First-principles data

Crystal  Symmetry  Case  Method  Remark  Result
3-atom Mo nucleus on low-cristobalite SiO<sub>2</sub>(101) covered with 4.9 Si-CH<sub>3</sub> moieties per nm²  -  most stable horizontal arrangement  r2SCAN+rVV10  -  shortest intracluster Mo–Mo distance 2.14 Å; closest contact with a surface H atom 2.16 Å; net atomic charge summed over the cluster, Bader method 0.15 e; cluster-projected net spin moment, Hirshfeld scheme 1.9 μ_B; binding energy of the cluster to the surface, relative to the free cluster in the same frozen geometry (positive if bound) 0.74 eV
Mo(110) with adsorbed CH<sub>2</sub>CHOH  -  -  rev-vdW-DF2  -  oxygen–hydrogen bond length in the adsorbate 0.98 Å
clean amorphous HfO<sub>2</sub> surface  -  ligand transfer O* + Hhfac → O-H* + hfac*, which hands hfac to a top Hf atom (originally bonded to 5 O), surface unit cell of 1.19 nm²  rev-vdW-DF2//r2SCAN+rVV10  not checked against measurements; one patch of a glass that a learned potential made  reactant adsorption energy before reaction (negative means binding) -1.36 eV; reaction energy relative to the separated reactants -2.75 eV
IrLaGe<sub>3</sub>  I4mm  r2SCAN-relaxed structure  r2SCAN meta-GGA  -  ⟨v<sub>F</sub>⟩ 6.47 ×10⁵ m/s
clean Cu(111)  -  reaction HBpin → B(pin)* + H* (HBpin = pinacolborane), 0.88 nm² surface unit cell  rev-vdW-DF2//r2SCAN+rVV10  not checked against measurements  reaction energy with the products still adsorbed, referenced to the separated reactants -0.39 eV
cleavage of the Ru(NH<sub>2</sub>)–NH<sub>2</sub> bond in gas-phase Ru(NH<sub>2</sub>)<sub>2</sub>  -  -  B2GP-PLYP-D3(BJ)//ωB97X-D3(BJ)  not checked against measurements; a ground state's spin is unsure  ΔE<sub>diss</sub>(0 K) 3.17 eV
polar orthorhombic (Pca21) HfO2 with Al on 12.5% of the cation sites and F on 6.25% of the anion sites  -  stress-free, one quasi-random Hf28Al4O60F4 cell  r2SCAN+rVV10  a more distorted form of the stress-free polar phase is lower  ECN(F) 2.1; average bond length l<sub>av</sub> of F 2.116 Å
β-ZrF4(100)  -  reaction ZrBr2* + F* + HBr(g) → ZrBr3* + HF(g) at a top Zr atom (originally bonded to 6 F), 1.54 nm² cell  HSE06-D3(BJ)//r2SCAN+rVV10  not checked against measurements; a state may be metastable  ΔE<sub>rxn</sub> for the ligand-uptake step 0.48 eV
Ca and Hf co-doped wurtzite Al<sub>0.75</sub>Sc<sub>0.25</sub>N (4.17% and 4.17% of cation sites, respectively)  -  zero stress, single Al<sub>32</sub>Sc<sub>12</sub>Hf<sub>2</sub>Ca<sub>2</sub>N<sub>48</sub> SQS, monodomain state  r2SCAN+rVV10  -  piezoelectric tensor component e33 at fixed internal coordinates -0.50 C/m2; e33 (internal-strain contribution) 2.79 C/m2; C33 at fixed internal atomic coordinates 371 GPa
bare W(110)  -  tetrakis(ethylmethylamido)hafnium adsorbed on a full inhibitor layer of bis(dimethylamino)dimethylsilane (bound by SiMe2(NMe2)2 → SiC4H12N* + C2H6N*; 1.3 per nm²), less one molecule per cell,, 1.48 nm² cell  rev-vdW-DF2//r2SCAN+rVV10  not checked against measurements  molecular adsorption energy (negative if bound) -1.73 eV
3C-SiC  F-43m  N on C's site, charge +1, no free-carrier scattering, 1e20 defects/cm³  HSE06 (partly with r2SCAN force constants) + T-matrix and Boltzmann transport  the same calculation in r2SCAN missed its lab check on dopants that give free carriers; the defect's scattering is probably a little low; the change in the bonds probably reaches beyond the atoms calculated  κ<sub>L</sub> (300 K, defect IFC perturbation only) 519 W/(m K)
gaseous SnCl(NH2)2  -  name: diamidochlorotin  binary-encounter-Bethe (BEB) theory on Hartree-Fock orbitals with an ωB97M-V threshold  not checked against measurements  total electron impact ionisation cross-section at 70 eV 11.9 Å²; total electron impact ionisation cross-section at 100 eV 11.4 Å²; total electron impact ionisation cross-section at 200 eV 8.91 Å²; total electron impact ionisation cross-section at 500 eV 5.14 Å²; total electron impact ionisation cross-section at 1000 eV 3.09 Å²